{"compound": "orthorhombic MoScW", "space_group": "Imma, no. 74", "method": "r2SCAN meta-GGA", "color coordinate L*": 85, "CIELAB a*": -3, "colour coordinate b*": 3, "C*_ab": 4}
{"compound": "tetragonal CCoMgSc2", "space_group": "P4/mmm, no. 123", "method": "r2SCAN meta-GGA", "color coordinate L*": 74, "CIELAB a*": 2, "colour coordinate b*": -4, "C*_ab": 4}
{"compound": "rhombohedral BiSSc2", "space_group": "R3m, no. 160", "method": "r2SCAN meta-GGA", "color coordinate L*": 75, "CIELAB a*": 2, "colour coordinate b*": 6, "C*_ab": 6}
{"compound": "Ca2Ni4SnGe3", "space_group": "P-4m2", "method": "r2SCAN meta-GGA", "color coordinate L*": 78, "CIELAB a*": 1, "colour coordinate b*": 16, "C*_ab": 16}
{"compound": "Ca2GaSbP", "space_group": "P21/m", "method": "r2SCAN+rVV10", "color coordinate L*": 65, "CIELAB a*": 1, "colour coordinate b*": -1, "C*_ab": 2}
{"compound": "Ca2CuIn8", "space_group": "P4/mmm", "method": "r2SCAN meta-GGA", "color coordinate L*": 91, "CIELAB a*": 0.00, "colour coordinate b*": 1, "C*_ab": 1}
{"compound": "hexagonal BiN2SnTi4", "space_group": "P-6m2, no. 187", "method": "r2SCAN meta-GGA", "color coordinate L*": 78, "CIELAB a*": 3, "colour coordinate b*": 2, "C*_ab": 4}
{"compound": "tetragonal Al7GaLa2", "space_group": "P4mm, no. 99", "method": "r2SCAN meta-GGA", "color coordinate L*": 81, "CIELAB a*": 3, "colour coordinate b*": -2, "C*_ab": 3}